Simulation summary

CoAl (space group Pm-3m), in tension along [100], other stresses relaxed
functional: r²SCAN
remark: run without spin, though a magnetic state lies lower at the highest stress; past the first instability in r2SCAN
true axial stress σ_t under 27.5% tensile strain: 25.1 GPa
true axial stress σ_t under 30% tensile strain: 27.0 GPa
true axial stress σ_t under 32.5% tensile strain: 29.3 GPa
true axial stress σ_t under 35% tensile strain: 31.9 GPa
true axial stress σ_t under 37.5% tensile strain: 34.6 GPa
true axial stress σ_t under 40% tensile strain: 37.1 GPa

hexagonal germanium nitride (Ge₃N₄) (space group P6₃/m, #176), β-Si3N4-type structure, in tension along [10-10], other stresses relaxed
functional: r²SCAN
true axial stress σ_t under 15% tensile strain: 34.5 GPa
true axial stress σ_t under 17.5% tensile strain: 38.7 GPa
true axial stress σ_t under 20% tensile strain: 41.7 GPa
true axial stress σ_t under 22.5% tensile strain: 43.3 GPa

indium phosphide (InP) (space group F4̄3m, #216), periodically ordered alloy containing 1 B_In per 8 In lattice sites, neutral In7BP8 cell of symmetry F-43m, in tension along [111], other stresses relaxed
functional: RPBE
true axial stress σ_t under 1% tensile strain: 1.00 GPa
true axial stress σ_t under 1.75% tensile strain: 1.74 GPa
true axial stress σ_t under 2.1% tensile strain: 2.09 GPa
true axial stress σ_t under 2.5% tensile strain: 2.45 GPa
true axial stress σ_t under 3.1% tensile strain: 2.98 GPa
true axial stress σ_t under 3.8% tensile strain: 3.52 GPa

cubic zinc selenide (ZnSe) (space group F4̄3m, #216), in tension along [111], other stresses relaxed
functional: RPBE
true axial stress σ_t under 1% tensile strain: 0.86 GPa
true axial stress σ_t under 2.5% tensile strain: 2.08 GPa
true axial stress σ_t under 5% tensile strain: 3.99 GPa
true axial stress σ_t under 7.5% tensile strain: 5.56 GPa
true axial stress σ_t under 10% tensile strain: 6.60 GPa
true axial stress σ_t under 11.2% tensile strain: 6.75 GPa